Computed values

We ran DFT-r2SCAN on Co2CrTe6 (R3) and found that its single-crystal elastic constant C15 is 0.6 GPa.
When Na4Al3Si3O12 (P-43n) is calculated with DFT-r2SCAN, the distance between the nearest silicon and oxygen atoms is 1.63 Å, the distance between the nearest aluminum and oxygen atoms is 1.75 Å and the distance between the nearest sodium and oxygen atoms is 2.33 Å.
When SrMnNiP2 (No. 119) is calculated with DFT-r2SCAN, the spin-wave stiffness coefficient is 274 meV Å² and the exchange stiffness coefficient is 3.7 pJ/m.
When an aluminum-for-titanium substitution in Ti(SeO3)2 (No. 14) (in the growth that favours it most) is calculated with r2SCAN with HSE06 band edges, the formation energy with the Fermi level at midgap is 0.38 eV.
We ran r2SCAN+rVV10 on Cu2ZnGeTe3S (Cm) and found that its Ge a-axis RMS displacement at 298 K is 0.099 Å, its root mean square displacement (RMSD) of Ge along the crystallographic b axis at 298 K is 0.096 Å, its rms displacement of Ge along c at 298 K is 0.095 Å, its Te a-axis RMS displacement at 298 K is 0.102 Å, its root mean square displacement (RMSD) of Te along the crystallographic b axis at 298 K is 0.098 Å and its rms displacement of Te along c at 298 K is 0.100 Å.
When an interstitial hydrogen atom in Ba4Bi2O (No. 107) is calculated with r2SCAN+rVV10 with HSE06 band edges, the transition level ε(-/+) measured from the VBM is 0.36 eV.
We ran DFT-r2SCAN on Pt8Cu2Au (No. 12) and found that its size of the Au NMR quadrupolar coupling CQ is 34.3 MHz and its max. NQR freq. (Au) is 17.2 MHz.
When Ti2NbFe3 (No. 123) is calculated with r2SCAN+SOC, the orbital contribution to the Ti magnetic moment with spins oriented along the c axis is -0.021 Bohr magnetons, the orbital contribution to the Nb magnetic moment with spins oriented along the c axis is -0.019 Bohr magnetons and the m_orb(Ti) for M ∥ a is -0.022 Bohr magnetons.
We ran r2SCAN with HSE06 band edges on a chlorine-for-oxygen substitution in Ba4SrO5 (No. 87) (site 2b at 0 0 0.5, in the growth that favours it most) (remark: further charges may be stable) and found that its formation energy E_f of the defect with charge +1 for a Fermi level at the top of the valence band is -2.36 eV and its formation energy E_f of the defect with charge 0 for a Fermi level at the top of the valence band is 1.13 eV.
We ran DFT-r2SCAN on K2Na3OsO6 (No. 12) and found that its size of the Os NMR quadrupolar coupling CQ is 319 MHz and its max. NQR freq. (Os) is 164 MHz.
When LaYGaGe (Amm2) is calculated with DFT-r2SCAN, the size of the Ge NMR quadrupolar coupling CQ is 23.3 MHz and the max. NQR freq. (Ge) is 3.58 MHz.
When Co4NiRhIr2 (P4/mmm) is calculated with r2SCAN+SOC, the orbital contribution to the Ni magnetic moment with spins oriented along the c axis is -0.004 Bohr magnetons, the orbital contribution to the Rh magnetic moment with spins oriented along the c axis is 0.086 Bohr magnetons, the m_orb(Ni) for M ∥ a is 0.049 Bohr magnetons and the m_orb(Rh) for M ∥ a is 0.064 Bohr magnetons.
When the Y5Ir2O12(001) surface (No. 12) (top layer a half layer of Ir, then 2 O, from the bulk band edges) is calculated with DFT-HSE06, the surface IP is 6.61 eV.
We ran r2SCAN+U+rVV10 on C10H16Eu2Mo4N2O22 (No. 1) and found that its computed direct band gap is 0.16 eV.
We ran DFT-r2SCAN on GaPO3S (No. 1) (at 300 K) and found that its phononic part of the thermal conductivity is 9.5 W m⁻¹ K⁻¹, its κL (isotopically pure) is 9.6 W m⁻¹ K⁻¹, its lattice thermal conductivity at a grain size of 100 nm is 5.8 W m⁻¹ K⁻¹, its lattice thermal diffusivity is 5.6 mm²/s and its Cv-weighted anharmonic phonon linewidth as % of frequency is 1.4.
When Sr4Rh2Ag (No. 8) is calculated with DFT-r2SCAN, the magnetization M is 0.00 μB per atom.